DFT results

crystal; case; method; remark; result
the reaction MoO2Cl2* + Si* → MoO2Cl* + SiCl* on Mo(321); -; harmonic transition-state theory on optB88-vdW//rev-vdW-DF2; the same calculation in rev-vdW-DF2 missed its lab check on barriers; "log10 of the forward rate constant in s⁻¹ (200 °C, per site at unit coverages) 1.0; log10 of the forward rate constant in s⁻¹ (300 °C, per site at unit coverages) 3.2; log10 of the forward rate constant in s⁻¹ (400 °C, per site at unit coverages) 4.7; log10 of the backward rate constant in s⁻¹ (300 °C, per site at unit coverages) 8.6"
dissociation of adsorbed SiH₃N(CH₃)₂ into adsorbed SiH₂N(CH₃)₂ and H on Si/Ti-terminated C54 TiSi₂(131) (a < b < c setting); -; harmonic transition-state theory on r2SCAN+rVV10//rev-vdW-DF2; the same calculation in rev-vdW-DF2 missed its lab check on barriers; "log10 of the forward rate constant in s⁻¹ (200 °C) 13.0; log10 of the forward rate constant in s⁻¹ (300 °C) 13.1; log10 of the forward rate constant in s⁻¹ (400 °C) 13.1; log10 of the backward rate constant in s⁻¹ (300 °C, per site at unit coverages) 6.7; log10 of the reaction probability per collision from the gas (300 °C) 0.0"
the reaction CCHCO* → CHC* + CO* on Rh(111); -; harmonic transition-state theory on rev-vdW-DF2; this method missed its lab check on barriers; "log10 of the forward rate constant in s⁻¹ (200 °C) 8.0; log10 of the forward rate constant in s⁻¹ (300 °C) 9.1; log10 of the forward rate constant in s⁻¹ (400 °C) 9.9; log10 of the backward rate constant in s⁻¹ (300 °C, per site at unit coverages) 2.1"
Ru(C₆H₆)(a) → Ru(a) + C₆H₆(a) on the (101̄1) face of ruthenium; -; harmonic transition-state theory on rev-vdW-DF2; "this method missed its lab check on barriers; an earlier saddle may be higher"; "log10 of the forward rate constant in s⁻¹ (200 °C) 10.8; log10 of the forward rate constant in s⁻¹ (300 °C) 11.2; log10 of the forward rate constant in s⁻¹ (400 °C) 11.5; log10 of the backward rate constant in s⁻¹ (300 °C, per site at unit coverages) 7.9"
H–O bond cleavage in adsorbed OH on Co(0001), leaving H* and O*; -; harmonic transition-state theory on rev-vdW-DF2; this method missed its lab check on barriers; "log10 of the forward rate constant in s⁻¹ (200 °C) 4.2; log10 of the forward rate constant in s⁻¹ (300 °C) 5.7; log10 of the forward rate constant in s⁻¹ (400 °C) 6.8; log10 of the backward rate constant in s⁻¹ (300 °C, per site at unit coverages) 2.6"
CH₃NH₂(ads) → CH₃NH(ads) + H(ads) on NiSi(010) (Ni/Si termination, b < a < c); -; harmonic transition-state theory on optB88-vdW//rev-vdW-DF2; the same calculation in rev-vdW-DF2 missed its lab check on barriers; "log10 of the forward rate constant in s⁻¹ (200 °C) 7.4; log10 of the forward rate constant in s⁻¹ (300 °C) 8.3; log10 of the forward rate constant in s⁻¹ (400 °C) 8.9; log10 of the backward rate constant in s⁻¹ (300 °C, per site at unit coverages) 4.9; log10 of the reaction probability per collision from the gas (300 °C) 0.0"
WSi₂(112) surface reaction WCl₅* → WCl₄* + Cl* (tetragonal structure, Si-terminated slab, 14.5 at./nm² of preadsorbed Si); lateral cell area: 1.24 nm²; harmonic transition-state theory on rev-vdW-DF2; "this method missed its lab check on clean surfaces' barriers; the search may have missed a lower arrangement of the layer"; "log10 of the forward rate constant in s⁻¹ (200 °C) 10.8; log10 of the forward rate constant in s⁻¹ (300 °C) 11.2; log10 of the forward rate constant in s⁻¹ (400 °C) 11.4; log10 of the reaction probability per collision from the gas (300 °C) 0.0"
Co(cyclo[C(CHCH₃)CHCHCHCH])* → Co* + cyclo[C(CHCH₃)CHCHCHCH]* on Si-terminated CoSi₂(111); -; harmonic transition-state theory on optB88-vdW//rev-vdW-DF2; "the same calculation in rev-vdW-DF2 missed its lab check on barriers; the program warned about an electronic state"; "log10 of the forward rate constant in s⁻¹ (200 °C) -0.6; log10 of the forward rate constant in s⁻¹ (300 °C) 1.8; log10 of the forward rate constant in s⁻¹ (400 °C) 3.5; log10 of the backward rate constant in s⁻¹ (300 °C, per site at unit coverages) 8.6"
O-transfer step from adsorbed NC(O)O to the Cu(111) surface, NC(O)O* → NCO* + O*; -; harmonic transition-state theory on rev-vdW-DF2; this method missed its lab check on barriers; "log10 of the forward rate constant in s⁻¹ (200 °C) 10.4; log10 of the forward rate constant in s⁻¹ (300 °C) 10.9; log10 of the forward rate constant in s⁻¹ (400 °C) 11.2; log10 of the backward rate constant in s⁻¹ (300 °C, per site at unit coverages) 2.9"
the reaction Nb(CH3)* + H* → Nb* + CH4* on Si-terminated NbSi2(10-12); -; harmonic transition-state theory on rev-vdW-DF2; "this method missed its lab check on barriers; the surface itself rearranges; the saddle is only one stage's, and another may be higher; DFT didn't follow the whole path"; "log10 of the forward rate constant in s⁻¹ (200 °C, per site at unit coverages) 3.4; log10 of the forward rate constant in s⁻¹ (300 °C, per site at unit coverages) 4.9; log10 of the forward rate constant in s⁻¹ (400 °C, per site at unit coverages) 6.0; log10 of the backward rate constant in s⁻¹ (300 °C, per site at unit coverages) 7.1"
elementary step Al(CH₃)ClF* + * → Al(CH₃)F* + Cl* on RuAl(100) with Al termination; -; harmonic transition-state theory on rev-vdW-DF2; this method missed its lab check on barriers; "log10 of the forward rate constant in s⁻¹ (200 °C) 6.9; log10 of the forward rate constant in s⁻¹ (300 °C) 8.0; log10 of the forward rate constant in s⁻¹ (400 °C) 8.7; log10 of the backward rate constant in s⁻¹ (300 °C, per site at unit coverages) 11.8; log10 of the reaction probability per collision from the gas (300 °C) 0.0"
reaction Mo((CH3)3CN)(NH3)* → Mo((CH3)3CNH)(NH2)* on Mo/N-terminated β-Mo2N(001); -; harmonic transition-state theory on r2SCAN+rVV10//rev-vdW-DF2; the same calculation in rev-vdW-DF2 missed its lab check on barriers; "log10 of the forward rate constant in s⁻¹ (200 °C) 0.1; log10 of the forward rate constant in s⁻¹ (300 °C) 2.3; log10 of the forward rate constant in s⁻¹ (400 °C) 3.8"
H-transfer step from adsorbed Ir(CH₂CHCH₂)₂ to the Ir(111) surface, Ir(CH₂CHCH₂)₂* → Ir(CH₂CHCH₂)(CH₂CCH₂)* + H*; -; harmonic transition-state theory on RPBE//rev-vdW-DF2; the barrier may be far too high, as the path may not begin at the reactant's lowest pose; "log10 of the forward rate constant in s⁻¹ (200 °C) 9.8; log10 of the forward rate constant in s⁻¹ (300 °C) 10.4; log10 of the forward rate constant in s⁻¹ (400 °C) 10.9; log10 of the backward rate constant in s⁻¹ (300 °C, per site at unit coverages) 7.1"
SiClF₃* → SiF₃* + Cl* on the Si-terminated (101̄1) surface of hexagonal MoSi₂; -; harmonic transition-state theory on r2SCAN+rVV10//rev-vdW-DF2; the same calculation in rev-vdW-DF2 missed its lab check on barriers; "log10 of the forward rate constant in s⁻¹ (200 °C) 3.7; log10 of the forward rate constant in s⁻¹ (300 °C) 5.1; log10 of the forward rate constant in s⁻¹ (400 °C) 6.2; log10 of the backward rate constant in s⁻¹ (300 °C, per site at unit coverages) -2.2; log10 of the reaction probability per collision from the gas (300 °C) -8.2"
reaction AlH(N(CH3)2)2* → Al(N(CH3)2)2* + H* on Al-terminated γ-TiAl(110); -; harmonic transition-state theory on rev-vdW-DF2; this method missed its lab check on barriers; "log10 of the forward rate constant in s⁻¹ (200 °C) 12.0; log10 of the forward rate constant in s⁻¹ (300 °C) 12.4; log10 of the forward rate constant in s⁻¹ (400 °C) 12.6; log10 of the backward rate constant in s⁻¹ (300 °C, per site at unit coverages) 8.6; log10 of the reaction probability per collision from the gas (300 °C) 0.0"
SiI* + H* → HI* + Si* step on the Si-terminated (111) facet of NiSi₂; -; harmonic transition-state theory on RPBE//rev-vdW-DF2; -; "log10 of the forward rate constant in s⁻¹ (200 °C, per site at unit coverages) 3.7; log10 of the forward rate constant in s⁻¹ (300 °C, per site at unit coverages) 5.3; log10 of the forward rate constant in s⁻¹ (400 °C, per site at unit coverages) 6.4; log10 of the backward rate constant in s⁻¹ (300 °C, per site at unit coverages) 11.9"
elementary step H₂O* + * → OH* + H* on Mo₃Si(110) with Si termination; -; harmonic transition-state theory on rev-vdW-DF2; this method missed its lab check on barriers; "log10 of the forward rate constant in s⁻¹ (200 °C) 4.9; log10 of the forward rate constant in s⁻¹ (300 °C) 6.2; log10 of the forward rate constant in s⁻¹ (400 °C) 7.2; log10 of the backward rate constant in s⁻¹ (300 °C, per site at unit coverages) 3.0; log10 of the reaction probability per collision from the gas (300 °C) -4.6"
conversion of surface-bound SiI₂OC(CH₃)(CHC(CH₃)(O)) to surface-bound SiIOC(CH₃)(CHC(CH₃)(O)) plus one I adatom on the silicon-terminated (011) face of IrSi (b the shortest axis, c the longest); -; harmonic transition-state theory on r2SCAN+rVV10//rev-vdW-DF2; the same calculation in rev-vdW-DF2 missed its lab check on barriers; "log10 of the forward rate constant in s⁻¹ (200 °C) 10.7; log10 of the forward rate constant in s⁻¹ (300 °C) 11.1; log10 of the forward rate constant in s⁻¹ (400 °C) 11.4; log10 of the backward rate constant in s⁻¹ (300 °C, per site at unit coverages) 3.5"
reaction cyclo[CH2CHCHCHCHCH]* → C6H6* + H* on Al-terminated Al3Ti(110); -; harmonic transition-state theory on rev-vdW-DF2; this method missed its lab check on barriers; "log10 of the forward rate constant in s⁻¹ (200 °C) 7.6; log10 of the forward rate constant in s⁻¹ (300 °C) 8.7; log10 of the forward rate constant in s⁻¹ (400 °C) 9.5; log10 of the backward rate constant in s⁻¹ (300 °C, per site at unit coverages) 3.9"
CH₂CHCHC* → CHCHCHC* + H* on Al/Ni-terminated NiAl(110); -; harmonic transition-state theory on rev-vdW-DF2; this method missed its lab check on barriers; "log10 of the forward rate constant in s⁻¹ (200 °C) 7.7; log10 of the forward rate constant in s⁻¹ (300 °C) 8.4; log10 of the forward rate constant in s⁻¹ (400 °C) 8.9; log10 of the backward rate constant in s⁻¹ (300 °C, per site at unit coverages) 8.2"